Calculated properties

With DFT-r2SCAN, we obtain for La2Ni2Al3 in C2/m a Drude plasma frequency of 3.57 eV, a Fermi-surface rms average of vF of 3.72 ×10⁵ m/s, a product of electrical resistivity ρ and carrier mean free path λ of 15.4 ×10⁻¹⁶ Ω m², a plasma frequency along the direction where it is lowest of 2.92 eV, a max. plasma freq. of 4.04 eV and a ρ0λ along the best axis of 13.3 ×10⁻¹⁶ Ω m².
With DFT-r2SCAN, we obtain for monoclinic Zn4La3Ge4 in #12 a Zn–Ge nearest-neighbor distance of 2.46 Å, a La–Zn nearest-neighbor distance of 3.13 Å and a La–Ge nearest-neighbor distance of 3.14 Å.
Calculations on monoclinic PaCeSr2P4 in #10 with r2SCAN+rVV10 yield a magnetic moment per atom of 0.12 μB/atom.
With DFT-r2SCAN, we obtain for Sr7Sn(BO3)6 in R-3 an average QTAIM atomic volume of Sr of 16.7 Å3, an average QTAIM atomic volume of Sn of 9.9 Å3, an average QTAIM atomic volume of B of 1.6 Å3 and an average QTAIM atomic volume of O of 15.5 Å3.
With DFT-r2SCAN, we obtain for orthorhombic LaGe (lanthanum monogermanide) in #63 a density of electronic states at εF of 0.63 per eV per atom.
With DFT-r2SCAN, we obtain for trigonal Rb3YB2O6 in #164 an O 2p PDOS per atom integrated over occupied states of 5.0 and an occupied O 2p band centre relative to the VBM of -2.51 eV.
With r2SCAN+rVV10, we obtain for triclinic YAsSe4 in #2 a cell volume per atom of 27.5 Å^3/atom.
With r2SCAN+U+rVV10 shifted to the HSE06 gap, we obtain for CsPb2MnCl8 in P-1 a n(0) of 1.94, a clamped-ion dielectric permittivity ε(∞) of 3.77, a refractive index at a wavelength of 589 nm of 2.04, a double refraction at long wavelengths of 0.103, a birefringence value (Δn) at λ = 589 nm of 0.168 and a direct absorption onset at α = 1 μm⁻¹ of 2.37 eV.